{"compound": "thermal atomic layer deposition of Rh on Rh(111) using [RhCl(CO)2]2 and CH3CH(CH3)OH", "system": "doses: 10 Pa for 2 s then 100 Pa for 10 s, with 5 s purges", "method": "a mean-field microkinetic model on r²SCAN+rVV10//rev-vdW-DF2 (worse than guessing on published processes)", "remark": "this model missed its lab check; the model has no sink for the precursor's carbon, so any that stays limits growth; the slab's lower magnetic state isn't used; unlimited, CVD-like growth from an endless supply of gas", "net Rh growth per cycle (400 °C) [atoms/nm²]": 15}